DFT results

HSE06 run on Ba12La7ScTi8Nb8O60 (space group No. 156) finished: calculated Eg^SOC = 4.06 eV
r2SCAN+rVV10 run on AgBi5Nb4O18 (space group No. 8) finished: bulk elastic modulus = 78 GPa